Calculated properties

CuIn₄ in #221 by PET-OMat-S (machine-learned potential) → average volume per atom 27.2 A^3/atom
ZrIrRhNi in #47 by HSEsol → calculated E_g 0.00 eV